Simulation summary

carbon-doped AlAs (F-43m) with a dopant concentration of 6.8×10²⁰ atoms/cm³ (3.12% of the aluminum replaced) (regularly spaced neutral dopants, constrained to the pristine r2SCAN cell, no SO coupling) was studied in TASK on r²SCAN geometries (remark: not checked against measurements), where its doping-induced shift of the lowest sublevel of the split conduction band edge (majority spin) equals -0.059 eV, its percentage spectral weight in the lowest-lying majority-spin level of the split conduction band bottom equals 91 %, its doping-induced conduction band edge shift ΔEc for the second split level from the bottom (majority spin) equals 0.750 eV and its majority-spin spectral weight of the second-lowest split conduction-band-edge level equals 7 %.